DFT results

At the r2SCAN+rVV10 level, the etch step *NiCl + *Cl → NiCl2(g) (the Ni is an adatom, and takes Cl from the terrace) on Ni(111) at a terrace loading of 4.8 Cl/nm² (0.83 nm² cell) (remark: another form of the site takes a further ligand with no barrier; the saddle may be that of another motion) shows a ΔZPE of the barrier of -0.01 eV.
At the rev-vdW-DF2 level, CHOH adsorbed on Ir(111) precovered with 1.9 (Cp) per nm² (1.61 nm² cell) (remark: the layer has a lower arrangement that the search missed) shows a q_ads (Bader) of 0.03 e, an adsorption-induced work function shift Δφ of 0.02 eV and a highest adsorbate normal-mode frequency (harmonic approximation) of 3058 cm-1.
At the r2SCAN + a Boltzmann size-effect model level, MoCo2B4 (space group Immm) ((111) top surface, current in that plane and perpendicular to [1-10], single crystal with fully diffuse surfaces) (remark: not checked against measurements; its bulk resistivity comes from a calculation that missed its lab check) shows a ρ_film (5 nm, 295 K) of 38.2 μΩ cm, a ρ_film (10 nm, 295 K) of 27.3 μΩ cm and a ρ_film (20 nm, 295 K) of 21.3 μΩ cm.
According to LAK on r2SCAN geometries, an O vacancy holding one H (charge 0; as H on metal; the missing O was bonded to 2 In and 2 Ga; nearest metals In at 1.8 Å, Ga at 2.1 Å, In at 2.5 Å, Ga at 2.9 Å and In at 3.0 Å) in amorphous In-Ga mixed oxide with a molar In-to-Ga ratio of 2:1 (remark: not checked against measurements; a learned potential made the glass; it may ionize in a larger cell; this form is never the stable one in HSE06) has an overall ESR hyperfine broadening from In, Ga and H nuclei (standard deviation σ) of 343.8 mT, a residual In, Ga and H hyperfine-induced ESR width without the dominant nucleus (SD of the full spectrum about its centre) of 111.0 mT and a participation ratio (PR) of the spin density as a fraction of a roughly 180-atom cell of 0.049.
According to HSE06-D3(BJ)//r2SCAN+rVV10, the reaction O-H* + Ti(C5Me5)(OMe)3 → O-Ti(C5Me5)(OMe)2* + MeOH (first ligand exchange) on (0001) surface of α-Al2O3, hydroxylated with 15.3 bridging OH per nm² (1.37 nm² cell) (remark: not checked against measurements; other bonds change too) has a net energy change from isolated reactants to isolated products of -0.23 eV, a ΔE_rxn from separated reactants to products still adsorbed on the surface of -0.97 eV and a desorption energy E_des of the gaseous product of 0.74 eV.
According to RPBE//rev-vdW-DF2, the reaction H2O* + O* → 2 OH* on Al/Rh-terminated RhAl(110) precovered with 6.9 Al(CH3) per nm² (1.01 nm² cell) (remark: an adsorbed state may be short-lived; the surface itself rearranges; the layer rearranges into a higher form than its reference, and a lower one may exist) has a barrier height from the separately adsorbed reactants of 1.18 eV.
At the DD-r2SCAN level, Si-site vanadium in 4H-silicon carbide (space group P6_3mc) (in its lowest form at each charge) (remark: not checked against measurements) shows a lowest eigenvalue of the elastic dipole tensor in charge state -1, with the Fermi level at the VBM (positive for lattice expansion) of 9.0 eV, a middle eigenvalue of the elastic dipole tensor, charge state -1, EF at the valence band maximum (positive for lattice expansion) of 9.0 eV and a highest elastic dipole principal value for the defect with charge -1, Fermi level at the top of the valence band (expansion positive) of 9.8 eV.
At the B3LYP-D4/C-PCM with no outer waters level, [LaF2(OH)(H2O)5](aq) (distorted square antiprismatic, singlet) shows a largest harmonic vibrational wave number ν̃ of 3840 cm-1.